DFT results

Compound & Symmetry & System & Functional & Remark & Result \\
\hline
CaZn$_{3.7}$Pt$_{1.3}$ & No. 191 & configurationally random alloy & r²SCAN & - & volume 17.3 Å³ per atom \\
CaB2O(OH)6·2H2O & P-1 & - & r2SCAN+rVV10 & - & computed VBM–CBM gap 5.89 eV \\
Zr5Ti7O24 & Pc & Zr on Ti's site, site 2a at 0.35 0.08 0.75, in the growth that favours it most & r2SCAN with HSE06 band edges & further charges may be stable & formation energy for E$_F$ in the middle of the band gap 0.31 eV \\
SrRhTeO$_6$ & No. 149 & (10-10)-oriented surface, terminated by half a layer of SrO$_2$, with Rh beneath & r²SCAN & - & work function 4.56 eV \\
Heusler YAu$_2$In & No. 225 & neutral Y vacancy, Y-rich limit & r²SCAN & - & formation energy of the unrelaxed defect 3.65 eV \\
Sc$_2$TeSe$_2$ & No. 71 & Se interstitial, under the most favorable growth conditions for the defect & r2SCAN+rVV10 with HSE06 band edges & further charges may be stable & formation energy for E$_F$ in the middle of the band gap 1.26 eV \\
Gd$_2$Au$_5$Al$_{10}$Si$_2$ & No. 139 & (105)-oriented surface, Gd-terminated, with Al beneath & r²SCAN & - & sphere-integrated magnetisation of the outermost gadolinium atoms 7.12 Bohr magnetons \\
AgZnVO$_4$ & No. 82 & substitutional Al on the Zn site & r2SCAN with HSE06 band edges & further charges may be stable & number of unpaired spins in charge state +1 0.00; number of unpaired spins in charge state 0 1 \\
ZnInON & Pmc21 & (110) surface, ending in ZnInON over ZnInON & r²SCAN & - & γ$_{surf}$ 1.38 J m⁻² \\
SrSbS$_2$F & No. 2 & S vacancy, Wyckoff position 2i (0.22, 0.96, 0.19) & HSE06 & further charges may be stable & (2+/1+) CTL above the VBM 1.45 eV; (2+/1+) CTL below the CBM 0.61 eV; (1+/0) CTL above the VBM 1.46 eV; (1+/0) CTL below the CBM 0.60 eV \\
La$_3$Au$_3$Bi$_4$ & No. 220 & antisite Au on the La sublattice, under the most favorable growth conditions for the defect & r2SCAN+rVV10 with HSE06 band edges & - & formation energy for E$_F$ in the middle of the band gap 1.60 eV \\
α-Al2O3 & R-3c & F on O's site next to La on Al's site & HSE06 & - & metastable (1+/0) CTL above the VBM 7.32 eV; metastable (1+/0) CTL below the CBM 0.79 eV; metastable (0/1-) CTL above the VBM 6.59 eV; metastable (0/1-) CTL below the CBM 1.51 eV \\
tetragonal palladium sulfide & - & (100)-oriented surface, terminated by 2 S, with 3 Pd beneath, from the bulk band edges & r²SCAN & - & ionization energy 5.25 eV \\
B$_2$CS & No. 122 & - & r2SCAN with HSE06 band edges & - & p-type doping limit above the VBM -0.32 eV; n-type Fermi-level limit below the conduction band edge 0.26 eV \\
2H-molybdenum diselenide & No. 194 & substitutional As on the Se site, under the most favorable growth conditions for the defect & r2SCAN+rVV10 with HSE06 band edges & - & formation energy for E$_F$ in the middle of the band gap 0.35 eV \\
hexagonal boron nitride & - & Al-N pair (Al$_{B}$–N$_{B}$) & HSE06 & some electrons of Al_B–N_B(-2) may be the host's own; the host may rearrange around Al_B–N_B(-2); some electrons of Al_B(-2) may be the host's own & association energy (Al$_{B}^{2-}$ + N$_{B}^{0}$ -> (Al$_{B}$–N$_{B}$)$^{2-}$, positive means attraction) 0.86 eV \\